Simulation summary

AlGaRu2 in P4/mmm, (110) surface, 4.2 Å thin film
functional: WC
remark: doubtful: it includes the strain energy of another functional's geometry
surface energy: 2.31 J/m²

TiK2F6 in P-3m1, (10-10) surface, 19.8 Å thin film
functional: PBE
remark: doubtful: it includes the strain energy of another functional's geometry
surface energy: 0.19 J/m²

B2 KI, (110) surface, 6.1 Å thin film
functional: PBE
surface energy: 0.11 J/m²
expt.: KI (Fm-3m): surface energy = 0.139 J/m² ((001) face, extrapolated to 0 K, cleavage or contact angle)

half-Heusler PtTiGe, (110) surface, 4.2 Å thin film
functional: SevenNet-l3i5 (machine-learned potential)
surface energy: 1.40 J/m²

D023 ZrAl3 in I4/mmm, (100) surface, 10.0 Å film
functional: EAM (force field)
surface energy: 1.03 J/m²

rutile-type CrO2, (100) surface, 4.4 Å thin film
functional: PBEsol
surface energy: 1.10 J/m²

Fe2Co2PtNi in P4/mmm, (110) surface, 4.1 Å film
functional: EAM (force field)
surface energy: 2.09 J/m²

FeNi in P4mm, (110) surface, 5.3 Å thin film
functional: MACE-MPA-0 (machine-learned potential)
surface energy: 2.38 J/m²

rhombohedral AlLaO3 in R-3c, (11-20) surface, 10.7 Å thin film
functional: MACE-MPA-0 (machine-learned potential)
surface energy: 1.14 J/m²

MgCdZn2O4 in Amm2, (010) surface, 12.0 Å film
functional: PBE
surface energy: 2.18 J/m²

ZnMgNF in P-6m2, (11-20) surface, 5.3 Å thin film
functional: PBEsol
surface energy: 0.72 J/m²

Al2Ga3As4Sb in R3m, (11-20) surface, 8.2 Å thin film
functional: vdW-DF-cx
remark: doubtful: it includes the strain energy of another functional's geometry
surface energy: 0.73 J/m²

MoTaZr in Cmmm, (010) surface, 6.9 Å thin film
functional: PBE
surface energy: 1.82 J/m²

monoclinic ZrO2 in P21/c, (010) surface, 7.9 Å film
functional: rigid-ion Morse (force field)
surface energy: 3.82 J/m²
expt.: ZrO2 (monoclinic, P21/c): mean surface energy = 1.9 J/m² (surface enthalpy, derived from calorimetric data)

PtGe2 in Pnnm, (010) surface, 6.3 Å thin film
functional: rSCAN
remark: doubtful: it includes the strain energy of another functional's geometry
surface energy: 1.06 J/m²

NbTiC2 in P4/mmm, (110) surface, 4.4 Å thin film
functional: PET-OMAD-S (machine-learned potential)
surface energy: 1.83 J/m²

NaK4Cl5 in Immm, (010) surface, 9.2 Å thin film
functional: LDA
remark: doubtful: it includes the strain energy of another functional's geometry
surface energy: 0.21 J/m²

alpha-Nb2C in Pnma, (100) surface, 5.4 Å thin film
functional: optB88-vdW
remark: doubtful: it includes the strain energy of another functional's geometry
surface energy: 3.16 J/m²

CoAs2 in P21/c, (001) surface, 10.6 Å thin film
functional: PET-OMat-S (machine-learned potential)
surface energy: 0.81 J/m²

LiGaGe in P63mc, (11-20) surface, 4.2 Å film
functional: LDA
remark: doubtful: it includes the strain energy of another functional's geometry
surface energy: 0.89 J/m²

tetragonal SiS2 in I-42d, (110) surface, 9.5 Å thin film
functional: PBE
surface energy: 0.56 J/m²

SnSiO4 in C2221, (110) surface, 10.5 Å thin film
functional: PBE
surface energy: 0.50 J/m²

WC-type NbN in P-6m2, (11-20) surface, 8.9 Å thin film
functional: PW91
remark: doubtful: it includes the strain energy of another functional's geometry
surface energy: 2.86 J/m²

WNbO4 in Cmmm, (100) surface, 10.4 Å thin film
functional: PET-MAD-S 1.6 (machine-learned potential)
surface energy: 1.93 J/m²

PdPtSi2 in Pmc21, (010) surface, 6.0 Å thin film
functional: r2SCAN
remark: doubtful: it includes the strain energy of another functional's geometry
surface energy: 2.04 J/m²

t-HfO2, (100) surface, 7.1 Å thin film
functional: MACE-MPA-0+D3(BJ) (machine-learned potential)
surface energy: 1.39 J/m²

PtMg2Si in P63/mmc, (10-10) surface, 7.4 Å thin film
functional: PET-OMat-S (machine-learned potential)
surface energy: 1.32 J/m²

Cs6O2ICl in P-6m2, (11-20) surface, 16.2 Å film
functional: MACE-MPA-0 (machine-learned potential)
surface energy: 0.06 J/m²

tetragonal SrTiO3 in I4/mcm, (100) surface, 8.2 Å film
functional: CHGNet 0.3.0+D3(BJ) (machine-learned potential)
surface energy: 1.25 J/m²

Au4Ti in I4/m, (110) surface, 4.6 Å thin film
functional: LDA
remark: doubtful: it includes the strain energy of another functional's geometry
surface energy: 1.59 J/m²

VNbC in P3m1, (11-20) surface, 4.5 Å thin film
functional: LDA
remark: doubtful: it includes the strain energy of another functional's geometry
surface energy: 3.38 J/m²

Heusler InMnNi2, (110) surface, 4.3 Å thin film
functional: PW91
remark: doubtful: it includes the strain energy of another functional's geometry
surface energy: 1.24 J/m²